crystal & symmetry & theory & Y 4d projected DOS at the Fermi level (states/eV per Y atom) & Ir 5d projected DOS at the Fermi level (states/eV per Ir atom) & In 5s projected DOS at the Fermi level (states/eV per In atom) & In 5p projected DOS at the Fermi level (states/eV per In atom) \\
\hline
YIrIn2 & Cmcm & r2SCAN & 0.69 & 0.41 & 0.043 & 0.44 \\